First-principles data

wurtzite ZnO, Bi atom occupying a Zn lattice site (BiZn), total magnetic moment 0 μB for q = +3 and 1 μB for q = +2 by DFT (r2SCAN) (remark: one charge would lose its carrier to a band; such energies were too low in their lab check) → vertical emission energy for radiative capture of an electron by the defect in charge state +3 1.15 eV, vertical photoionization energy for hole emission from charge state +3 0.11 eV
dangling bond of Si3≡C• type near the SiO2 interface with both polar faces of 4H-SiC (model 3), 0.7 Å into the 4H-SiC from interface 2, the C face, (000-1), of 4H-SiC against SiO2, total charge 0, reaction: C-H → bare C + H in a nearby bond by RPBE + transition-state theory with a kT/h prefactor (remark: one path at one site in one model; the bonds that change differ from those named; the same calculation in HSE06 missed its lab check) → decadic logarithm of the forward rate constant in 1/s, corrected for zero-point energy, at 125 °C -29.6, decadic logarithm of the forward rate constant in 1/s, corrected for zero-point energy, at 400 °C -12.0
adsorbed SiH(CH3)3 on Mo(110) with preadsorbed Br at 5.3 atoms/nm², supercell area of 1.12 nm² by rev-vdW-DF2 (remark: this method missed its lab check on clean surfaces; the layer rearranges into a higher form than its reference, and a lower one may exist) → ΔE_ads (negative for stable adsorption) -0.45 eV
clean Au(111), ordered monolayer of the alkyne C6H10 (R-C≡CH → RCC* + ½ H2, R = butyl) by optB88-vdW on rev-vdW-DF2 geometries (remark: this kind of calculation missed its lab check; without the herringbone reconstruction) → grafting density giving the lowest per-molecule energy (of 3.92, 4.58 and 5.49) 3.92 molecules/nm²
layered hexagonal AlN co-doped with 25 cat% Mg and 25 cat% Sn, held flat, fully relaxed, single Al24Mg12Sn12N48 SQS by HSE06 on r2SCAN+rVV10 geometries (remark: this method missed its lab check) → calculated band gap E_g (counting any defect levels) 1.9 eV
a regular Hf-O bond near the interface of HfO2 on Si(001), 1.7 Å into the amorphous HfO2 from interface 1, the upper (001) face of Si against HfO2, total charge 0, reaction: among the atoms of Hf-O + H2O, a step that breaks Si-O, Hf-O and O-H and forms Si-O, Si-O and O-H by DFT (r2SCAN) (remark: one path at one site in one model; not checked against measurements) → initial-state energy on the reaction path, measured from the bare neutral site and isolated H2O 0.20 eV, final-state energy relative to the isolated neutral site and gas-phase H2O 1.64 eV
B at the Σ19 (116)[1-10] symmetric tilt grain boundary in bcc W, 0.62 nm² per solute atom by DFT (r2SCAN) (remark: not checked against measurements) → free-surface segregation energy of an interstitial solute in bulk tungsten (W), solute at its post-cleavage position without relocation (negative if favourable) -3.75 eV
HfO2(-111) (monoclinic, clean surface), band of the antisymmetric Si-C stretch of CH3 bonded to Si (mixed with the rock of CH3 bonded to Si; 2 modes per cell) at the reacting site after the step SiMe3(NMe2) → SiMe3* + NMe2*, 1.3 nm² surface cell by r2SCAN+rVV10 (remark: the product may have lower forms) → mean bond length ⟨r⟩ of the stretching bonds 1.866 Å, Cartesian IFC between the bonded atoms in the bond direction 14.8 eV/Å², portion of the band attributable to the stated motion 53 %
ZrSSe (Se-Zr-S upward) on HfSe2, AbC AcB stacked heterobilayer, bottom-up stacking notation, uppercase anions, strained into a commensurate 1×1 cell by rev-vdW-DF2 (remark: not checked against measurements) → electrostatic potential jump from the vacuum below to the vacuum above 93.8 mV, rigid-layer shear mode frequency 13.8 cm^-1, rigid-layer breathing mode frequency 31.6 cm^-1
rutile SnO2 in P42/mnm, No. 136, Fe atom occupying a Sn lattice site (FeSn), total magnetic moment 3 μB for q = +1 and 4 μB for q = 0 by hybrid DFT (HSE06) (remark: a lower electronic state was found; from an extrapolated curve; such barriers missed their lab check, and real ones can be far lower) → classical thermal barrier for electron capture from the 1D configuration-coordinate model, starting charge state +1 0.45 eV
the reaction NiCp(NO)* → Ni(cyclo[CCHCHCHCH])(NO)* + H* on Ni/Si-terminated NiSi(111) precovered with 1.9 (Cp) per nm², 1.54 nm² cell by r2SCAN+rVV10//rev-vdW-DF2 (remark: the same calculation in rev-vdW-DF2 missed its lab check on clean surfaces' barriers) → forward barrier E_a,fwd, referenced to the adsorbed reactant 1.47 eV, apparent activation energy relative to the gas-phase reactant -1.53 eV
Ru(Me-amd)2(CO)2 adsorbed on Ru(10-15) precovered with 5.9 Al per nm², 1.69 nm² cell, Me-amd: N,N'-dimethylacetamidinate by r2SCAN+rVV10//rev-vdW-DF2 (remark: the same calculation in rev-vdW-DF2 missed its lab check on clean surfaces) → ΔE_ads (negative for stable adsorption) -4.72 eV
hydroxylated α-Al2O3(0001) slab carrying 15.3 bridging OH groups per square nanometer of surface, Al atom (in C4H10AlO4; bonded to 2 O, and to 3 O of the surface) of the adsorbed product of the step O-AlMe(OiPr)* + O3 → O-Al(OiPr)(OOOMe)* (earlier: AlMe2(OiPr) monomer binds at O-H and loses Me as CH4), adsorption density 0.73 nm⁻² by r2SCAN+rVV10 (remark: the product may have lower forms) → Al-O bond length (min) 1.78 Å, Al-O bond length (max) 1.81 Å, shortest Al(adsorbate)–O(surface) bond length 1.77 Å, Al-O bond length to surface (max) 2.06 Å, height relative to the topmost heavy atom of the surface before adsorption 1.2 Å
diamond cubic Si in Fd-3m, No. 227, O–In complex (O(i)–In(Si)), total magnetic moment 1 μB for q = 0 and 0 μB for q = -1 by DFT (r2SCAN) (remark: the pair isn't bound at some charges) → ΔQ (0/-1) 4.63 amu^½ Å, largest atom displacement on changing charge state, 0/-1 0.90 Å
rupture of the Ge–N bond of GeF3-NH2 (a molecular model of the oxidised surface of germanium nitride) by the OH⁻ anion in water, 3 extra explicit H2O, [etchant] = 1 M, associative pathway by ωB97M-V/C-PCM//B3LYP-D4 (remark: this method missed its lab check; in ωB97M-V/SMD it lies below a neighboring minimum, so is no barrier from that side) → Gibbs energy of the Ge–O bond-forming transition state (TS2) at 25 °C measured from the reactants at infinite separation -79.0 kJ mol⁻¹
inward H diffusion at Cu(100), most weakly bound H adatom at a coverage of 10.2 atoms/nm² (6 per cell), the rest remaining adsorbed, from its most stable surface site to its most stable subsurface site within 2.15 Å of the surface by RPBE on rescaled rev-vdW-DF2 geometries (remark: not checked against measurements; metastable, as a structure with another adatom moved lies lower; a lower minimum on the outer side makes the barrier from there higher; the saddle leads to a state with another adatom moved) → overall activation energy (no ZPE) 0.17 eV
bare (111) slab of bixbyite-phase In2O3, F atom (in F5Mo; bonded to Mo; one of 2 alike) of reacted MoF6 (split into F5MoO (with O from the slab, on In) and F (on In)), adsorption density 0.56 nm⁻² by r2SCAN ΔSCF on r2SCAN+rVV10 geometries (remark: not checked against measurements; other products may be lower) → F 1s CLS in the initial-state approximation, relative to F bonded to Mo in isolated MoF6 molecules -0.67 eV
Ta2AlC in P63/mmc, No. 194, Si atom occupying an Al lattice site (SiAl) by DFT (r2SCAN) → Si Bader charge -1.20 e, atomic magnetic moment of silicon 0 Bohr magnetons, Ω_rel -3.1 Å³, closest Si-Ta contact 2.80 Å, closest Si-Al contact 3.12 Å
polar α-In2Se3-type monolayer Ga2Te3 carrying a H-MoTe2 monolayer on top, 2×2 on √3×√3 cells, rotated by 30°, the polar layer strained to fit, as the polar layer's dipole switches from away from H-MoTe2 to toward it by rev-vdW-DF2 with spin-orbit coupling (remark: not checked against measurements; rough, as the gap is nearly or fully closed) → change in the valence band offset (H-MoTe2's edge minus the polar layer's) -0.524 eV, change in the conduction band offset (H-MoTe2's edge minus the polar layer's) -0.553 eV, change in the mean electrostatic potential at H-MoTe2's atoms relative to the polar layer's 0.529 V
CH3CH2CH* → CH3CH2C* + H* on the Al-terminated D0₂₃ ZrAl3(110) surface by harmonic transition-state theory on RPBE//rev-vdW-DF2 → log10 of the forward rate constant in s⁻¹ at 200 °C 0.4, log10 of the forward rate constant in s⁻¹ at 300 °C 2.7, log10 of the forward rate constant in s⁻¹ at 400 °C 4.2, log10 of the reverse reaction rate per site in s⁻¹ at unit coverages and 300 °C 7.5
interstitial Sr in amorphous SiBCN containing 8% H, lowest-energy site per supercell, averaged over supercells by PBEsol on r2SCAN geometries (remark: not checked against measurements; the glass is a bond-switching model; the guest binds to a flaw of the glass in some cells; this method may prefer other sites; a charge between them is left out, as it didn't stay on the guest) → ε(0/2+) − E_v 0.56 eV
(0001)-oriented β-Si3N4 with 6.0 NH2 and 6.0 NH surface species per nm², band of the antisymmetric deformation of CH3 bonded to N (mixed with the antisymmetric deformation of CH3 bonded to C; scissor of CH2 bonded to C and N; 5 modes per cell) at the reacting site before the step N-Hf(NH2)(NEtMe)2* + NH3 → N-Hf(NH2)2(NEtMe)* + HNEtMe (earlier: Hf(NEtMe)4 binds at N-H and loses NEtMe as HNEtMe, then NH3 replaces the grafted group's NEtMe with NH2, releasing HNEtMe), 1.5 nm² surface cell by DFT (PBEsol) (remark: such values missed their lab check in r2SCAN+rVV10) → intensity-weighted band center in the harmonic approximation 1416 cm^-1
the aqueous reaction HF + Ge(OH)3(NHGeF3) → GeF4 + Ge(OH)3(NH2), undissociated molecules at 1 mol/L in pure water, no explicit solvent by r2SCAN-D4/SMD//B3LYP-D4 (remark: checked against only a few measurements; the continuum hydrates HF too weakly) → reaction free energy at 25 °C -7.6 kJ mol⁻¹
Hf(NH2)F3* + H* → Hf(NH2)F2* + HF* step on the (100) surface of HfN with mixed Hf/N termination by rev-vdW-DF2 (remark: a lower path, on which other bonds change too, may exist; freeing the products takes more than this barrier; a much lower path may exist; the saddle is mainly another motion than the bond's breaking; a reactant or product has no intact minimum) → d_TS(Hf-F), breaking bond 3.06 Å, d(F–H) at the transition state for the incipient bond 0.96 Å, magnitude of the imaginary vibrational wavenumber at the saddle point, slab kept rigid 212 cm^-1, net charge on the adsorbate at the saddle point (Bader partitioning) -0.49 e, ZPVE correction to the forward barrier height 0.07 eV